* RuO2 (No. 136), one Cl atom captured by the Ru monovacancy: PBEsol on rescaled r2SCAN geometries (remark: not checked against measurements; run without spin, though r2SCAN would give the crystal moments) log10 of the vacancies per host atom needed to trap half of the Cl (100 °C) -44.0, log10 of the vacancies per host atom needed to trap half of the Cl (400 °C) -24.5, log10 of the vacancies per host atom needed to trap half of the Cl (800 °C) -15.5
* Ni2Al3 (P-3m1), Cl trapped at a vacancy of Ni: r2SCAN (remark: not checked against measurements; the lowest interstitial has a host atom off its site, which may take a high barrier to reach; in the undisturbed crystal it would dissolve less, bind to vacancies much more strongly and perhaps move faster) log10 of the vacancies per host atom needed to trap half of the Cl (100 °C) -19.9, log10 of the vacancies per host atom needed to trap half of the Cl (400 °C) -10.9, log10 of the vacancies per host atom needed to trap half of the Cl (800 °C) -6.7
* ZrB2 (No. 191), one Cl atom captured by the B monovacancy: r2SCAN (remark: not checked against measurements) log10 of the vacancies per host atom needed to trap half of the Cl (100 °C) -87.1, log10 of the vacancies per host atom needed to trap half of the Cl (400 °C) -48.6, log10 of the vacancies per host atom needed to trap half of the Cl (800 °C) -30.8
* Ti5Si3 (No. 193), one Cl atom captured by the Ti monovacancy, most stable of the nonequivalent Ti vacancy sites: PBEsol on rescaled r2SCAN geometries (remark: not checked against measurements; includes the vacancy's move to another kind of site; a site further from the vacancy may bind it more) log10 of the vacancies per host atom needed to trap half of the Cl (100 °C) -1.0, log10 of the vacancies per host atom needed to trap half of the Cl (400 °C) -1.2, log10 of the vacancies per host atom needed to trap half of the Cl (800 °C) -1.3
* Nb4N3 (I4/mmm), Cl trapped at a vacancy of N, the lowest of the inequivalent N sites: PBEsol on rescaled r2SCAN geometries (remark: not checked against measurements; includes the vacancy's move to another kind of site) log10 of the vacancies per host atom needed to trap half of the Cl (100 °C) -12.8, log10 of the vacancies per host atom needed to trap half of the Cl (400 °C) -7.3, log10 of the vacancies per host atom needed to trap half of the Cl (800 °C) -4.7
* TaN (No. 187), one Cl atom captured by the N monovacancy: PBEsol on rescaled r2SCAN geometries (remark: not checked against measurements; the small cell strains the interstitial, raising its energy) log10 of the vacancies per host atom needed to trap half of the Cl (100 °C) -115.0, log10 of the vacancies per host atom needed to trap half of the Cl (400 °C) -63.5, log10 of the vacancies per host atom needed to trap half of the Cl (800 °C) -39.7
* TiAl (P4/mmm), Cl trapped at a vacancy of Al: RPBE on rescaled r2SCAN geometries (remark: not checked against measurements; run without spin, though r2SCAN would give the crystal moments) log10 of the vacancies per host atom needed to trap half of the Cl (100 °C) -44.7, log10 of the vacancies per host atom needed to trap half of the Cl (400 °C) -25.2, log10 of the vacancies per host atom needed to trap half of the Cl (800 °C) -16.1